DFT results

Calculations on the oxygen vacancy (V_O) close to the interface of arsenic-terminated GaAs(001) with Al2O3 (2.5 Å into the amorphous Al2O3 from interface 1, the upper As-terminated (001) face of GaAs against Al2O3, total charge +1, reaction: H in the O vacancy → the vacancy + H on a nearby anion) with r²SCAN + transition-state theory with a kT/h prefactor (remark: one path at one site in one model; the products have a lower arrangement; not checked against measurements) yield a log10 k_−1 (k_−1 in s⁻¹, reverse step, ZPE-corrected) at 125 °C of 7.3 and a log10 k_−1 (k_−1 in s⁻¹, reverse step, ZPE-corrected) at 400 °C of 9.8. With r²SCAN + transition-state theory with a kT/h prefactor, we obtain for an N vacancy near the SiO2/polar-GaN interfaces (5.9 Å into the GaN from interface 2, the N face, (000-1), of GaN against SiO2, total charge +1, reaction: the N vacancy + H2 → 2 H on its cations) (remark: one path at one site in one model; the H2 is bound to the site; not checked against measurements) a log10 k_−1 (k_−1 in s⁻¹, reverse step, ZPE-corrected) at 125 °C of -10.4 and a log10 k_−1 (k_−1 in s⁻¹, reverse step, ZPE-corrected) at 400 °C of -0.7. Calculations on O-vacancy defect near the interface between HfO2 and GaN(0001) (3.0 Å into the amorphous HfO2 from interface 1, the Ga face, (0001), of GaN against HfO2, total charge +1, reaction: H in the O vacancy → the vacancy + H on a nearby anion) with HISS + transition-state theory with a kT/h prefactor (remark: one path at one site in one model; the products have a lower arrangement; not checked against measurements) yield a log10 k_−1 (k_−1 in s⁻¹, reverse step, ZPE-corrected) at 125 °C of 8.4 and a log10 k_−1 (k_−1 in s⁻¹, reverse step, ZPE-corrected) at 400 °C of 10.5. Calculations on missing O atom near the interface of amorphous La2O3 with amorphous SiO2 (1.2 Å into the amorphous SiO2 from interface 1, total charge +1, reaction: Si-H-Si → Si-Si + H on a nearby anion) with HSE06 + transition-state theory with a kT/h prefactor (remark: one path at one site in one model; the products have a lower arrangement; not checked against measurements) yield a log10 k_−1 (k_−1 in s⁻¹, reverse step, ZPE-corrected) at 125 °C of -9.5 and a log10 k_−1 (k_−1 in s⁻¹, reverse step, ZPE-corrected) at 400 °C of -0.1. Calculations on missing O atom near the interface of amorphous Hf0.5Zr0.5O2 with amorphous SiO2 (0.3 Å into the amorphous Hf0.5Zr0.5O2 from interface 1, total charge 0, reaction: the O vacancy + H2 → 2 H on its cations) with HISS + transition-state theory with a kT/h prefactor (remark: one path at one site in one model; the H2 is bound to the site; not checked against measurements) yield a log10 k_−1 (k_−1 in s⁻¹, reverse step, ZPE-corrected) at 125 °C of -4.9 and a log10 k_−1 (k_−1 in s⁻¹, reverse step, ZPE-corrected) at 400 °C of 2.6. Calculations on silicon dangling bond with two Si neighbors and one O neighbor, near the interface between Si(001) and HfSiO4 (0.6 Å into the Si from interface 2, the lower (001) face of Si against HfSiO4, total charge +1, reaction: Si-H → bare Si + H in a nearby bond) with HISS + transition-state theory with a kT/h prefactor (remark: one path at one site in one model; the products have a lower arrangement; the same calculation in HSE06 missed its lab check) yield a log10 k_−1 (k_−1 in s⁻¹, reverse step, ZPE-corrected) at 125 °C of 6.1 and a log10 k_−1 (k_−1 in s⁻¹, reverse step, ZPE-corrected) at 400 °C of 9.1. Calculations on a Si dangling bond (backed by three O) near the interface of SiO2 on Si0.75Ge0.25(110) strained to Si (4.3 Å into the amorphous SiO2 from interface 2, total charge 0, reaction: Si-H + HF → Si-F + H2) with r²SCAN + transition-state theory with a kT/h prefactor (remark: one path at one site in one model; the products have a lower arrangement; not checked against measurements) yield a log10 k_−1 (k_−1 in s⁻¹, reverse step, ZPE-corrected) at 125 °C of -18.5 and a log10 k_−1 (k_−1 in s⁻¹, reverse step, ZPE-corrected) at 400 °C of -5.4. Calculations on a Si dangling bond (backed by two O and one Si) near the interface of SiO2 on Si(110) (1.4 Å into the amorphous SiO2 from interface 1, total charge 0, reaction: Si-H + HCl → Si-Cl + H2) with RPBE + transition-state theory with a kT/h prefactor (remark: one path at one site in one model; the products have a lower arrangement; not checked against measurements) yield a log10 k_−1 (k_−1 in s⁻¹, reverse step, ZPE-corrected) at 125 °C of -6.2 and a log10 k_−1 (k_−1 in s⁻¹, reverse step, ZPE-corrected) at 400 °C of 1.9. Calculations on an O vacancy near the interface of SiO2 on the polar faces of Al0.25Ga0.75N (5.9 Å into the amorphous SiO2 from interface 1, the metal face, (0001), of Al0.25Ga0.75N against SiO2, total charge 0, reaction: among the atoms of Si-Si + H2, a step that breaks H-H and forms Si-H and Si-H) with RPBE + transition-state theory with a kT/h prefactor (remark: one path at one site in one model; a more direct path may be much lower; may include a change elsewhere in the stack; not checked against measurements) yield a log10 k_−1 (k_−1 in s⁻¹, reverse step, ZPE-corrected) at 125 °C of -41.1 and a log10 k_−1 (k_−1 in s⁻¹, reverse step, ZPE-corrected) at 400 °C of -18.8. Calculations on a Si3≡Si• dangling bond near the HfO2/Si(001) interface (0.7 Å into the Si from interface 2, the lower (001) face of Si against HfO2, total charge 0, reaction: Si-H + NH3 → Si-NH2 + H2) with RPBE + transition-state theory with a kT/h prefactor (remark: one path at one site in one model; an end point may not be fully relaxed; more than one step, with one saddle converged; the products have a lower arrangement; not checked against measurements) yield a log10 k_−1 (k_−1 in s⁻¹, reverse step, ZPE-corrected) at 125 °C of -1.4 and a log10 k_−1 (k_−1 in s⁻¹, reverse step, ZPE-corrected) at 400 °C of 4.7. With r²SCAN + transition-state theory with a kT/h prefactor, we obtain for an As DB (AsGaIn back-bonded) near Al2O3/In0.5Ga0.5As(001) with As termination (1.4 Å into the In0.5Ga0.5As from interface 2, the lower As-terminated (001) face of In0.5Ga0.5As against Al2O3, total charge 0, reaction: As-H + H′2 → As-H′ + HH′) (remark: one path at one site in one model; an end point may not be fully relaxed; more than one step, with one saddle converged; not checked against measurements) a log10 k_−1 (k_−1 in s⁻¹, reverse step, ZPE-corrected) at 125 °C of 4.2 and a log10 k_−1 (k_−1 in s⁻¹, reverse step, ZPE-corrected) at 400 °C of 8.0.